AlNaTe2 [I4/mcm, #140], (110) surface by r2SCAN+rVV10 (remark: about 1.7 eV more on a face of like energy) → IE (semilocal DFT) 4.08 eV, electron affinity Eea calculated with a semilocal XC functional 2.35 eV
Rb2CuAlAs2 [Ibam], (010) surface by r2SCAN+rVV10 → IE (semilocal DFT) 1.59 eV, electron affinity Eea calculated with a semilocal XC functional 0.76 eV
CaGeMgO7SiSr [P21, #4], (001) surface by r2SCAN+rVV10 → IE (semilocal DFT) 3.94 eV, electron affinity Eea calculated with a semilocal XC functional -0.69 eV
Ga4In2S9 [Cmc21, #36], (010) surface by r2SCAN+rVV10 → IE (semilocal DFT) 6.90 eV, electron affinity Eea calculated with a semilocal XC functional 4.72 eV
F6Ge10Se17 [C2, #5], (001) surface by r2SCAN+rVV10 → IE (semilocal DFT) 7.40 eV, electron affinity Eea calculated with a semilocal XC functional 5.89 eV
HfO5Sc2 [P-1, #2], (211) surface, against: GaAs by r2SCAN (remark: about 0.3 eV less on a face of like energy) → IE (semilocal DFT) 6.82 eV, electron affinity Eea calculated with a semilocal XC functional 2.30 eV
As3CaCs3MgZn [Aem2, #39], (100) surface by r2SCAN+D3 → IE (semilocal DFT) 1.48 eV, electron affinity Eea calculated with a semilocal XC functional 0.11 eV
Cr2O22P4Sn3 [P-1, #2], (001) surface by r2SCAN+rVV10 → IE (semilocal DFT) 8.91 eV, electron affinity Eea calculated with a semilocal XC functional 6.25 eV
Cs2GaAsS [C2/m], (100) surface by r2SCAN+rVV10 (remark: about 0.8 eV less on a face of like energy) → IE (semilocal DFT) 2.56 eV, electron affinity Eea calculated with a semilocal XC functional 0.41 eV
pseudobrookite-type O5Sc2Ti, (110) surface, against: GaAs by r2SCAN → IE (semilocal DFT) 6.68 eV, electron affinity Eea calculated with a semilocal XC functional 3.05 eV
AgAu11Be6O24 [C2/m, #12], (201) surface by r2SCAN+rVV10 → IE (semilocal DFT) 8.08 eV, electron affinity Eea calculated with a semilocal XC functional 6.92 eV
Li7BiGa4O12 [Pmn21], (010) surface by r2SCAN+rVV10 → IE (semilocal DFT) 6.51 eV, electron affinity Eea calculated with a semilocal XC functional 4.46 eV